formula & space group & system & functional & density of electronic states g(E) within roughly 0.4 eV on either side of the Fermi level [states/eV per atom] \\
\hline
trigonal Mg3RhPt2 & P-3m1, No. 164 & - & optPBE-vdW & 0.244 \\
monoclinic LaSc3I4Br4 & Cm, No. 8 & - & HSE06+D3(BJ) & 0.458 \\
tetragonal RhSn2 & I4/mcm, No. 140 & substitutional Ge impurity at the Sn site (Ge_Sn), 1 in 16 & r²SCAN+rVV10 & 0.348 \\
L12 TiPt3 & Pm-3m, No. 221 & substitutional As impurity at the Pt site (As_Pt), 1 in 24 & MS-PBEl & 0.737 \\